{"compound": "ordered Zr0.5Ti0.5O2", "space_group": "#119", "system": "(100) surface, 5.8 Å thick layer", "method": "r2SCAN+D3(BJ)", "ionization energy [eV]": 6.9}
{"compound": "SnSSe", "space_group": "#12", "system": "atomically thin sheet, 3-layer slab", "method": "PBE+D3", "ionization energy [eV]": 6.1}
{"compound": "ordered CdS0.5Se0.5", "space_group": "#156", "system": "(11-20) surface, 4.2 Å thick layer", "method": "DFT (PBEsol)", "ionization energy [eV]": 6.0}
{"compound": "Sr2PdO3", "space_group": "#71", "system": "(001) surface, 6.4 Å thick layer", "method": "DFT (PBE)", "ionization energy [eV]": 2.8}